We ran GFN1-xTB (tight binding) on Pd8Al (I4/mmm) and found that its lowest optical phonon at the zone centre (negative if imaginary) is 93.14 cm⁻¹.